vdW-DF predicts that Cd2Zn5Te7 (cadmium zinc telluride) (R3m) has a hole effective mass (harmonic mean over directions) of 0.226 m_0.

TASK gives KRbLi2ZrTe4 (P2) a hole effective mass (harmonic mean over directions) of 0.761 m_0.

DFT (r2SCAN) predicts that Zn4SSe2Te (Amm2) has a hole effective mass (harmonic mean over directions) of 0.278 m_0 and a highest Gamma-point phonon wavenumber of the calculated cell of 279.6 cm⁻¹.

DFT (r2SCAN) gives Zn2Sn2S3Se (Cm) a hole effective mass (harmonic mean over directions) of 1.151 m_0.